Calculated properties

transition-state theory on rev-vdW-DF2//r2SCAN+rVV10 run on disordered RuO2 layer on Ru(0001), with 3.8 OH per nm² (a model of ruthenium's native oxide), reaction OH* + AcOH → OAc* + H2O (AcOH = acetic acid), 1.57 nm² cell, gas at 10 Pa (remark: not checked against measurements; an upper limit; its electronic state is in doubt; one patch of a glass that a learned potential made; the path is probably at a poor site) finished: Arrhenius-form activation energy for release of the gaseous product from the surface at 250 °C = 0.70 eV, lg(k_des/s⁻¹) for gaseous product desorption, T = 250 °C = 9.8